Computed values

tetragonal intermetallic Mg₂Ag₆In (space group I4/mmm) by DFT (r2SCAN) -> bulk modulus B 81 GPa
orthorhombic strontium beryllium hafnium oxide Sr₂₃BeHf₄O₃₂ (space group Cmmm) by DFT (r2SCAN) -> bulk modulus B 88 GPa
monoclinic Li₂Zn₃Ge₆O₁₆ (space group P2₁) by DFT (r2SCAN) -> bulk modulus B 151 GPa
triclinic bismuth vanadium oxide Bi₃VO₇ (space group P1̄) by DFT (r2SCAN) -> bulk modulus B 36 GPa
monoclinic Ge₃TcS₈F₄₈ (space group C2/m) by r²SCAN+rVV10 -> bulk modulus B 16 GPa
tetragonal Be₄Te₃Se (space group I4̄2m) by r²SCAN+rVV10 -> bulk modulus B 65 GPa
rhombohedral lutetium zirconium nitride LuZrN₂ (space group R3̄m) by DFT (r2SCAN) -> bulk modulus B 227 GPa
tetragonal samarium cobalt silicide SmCo₂Si₂ (space group I4/mmm) by DFT (r2SCAN) -> bulk modulus B 150 GPa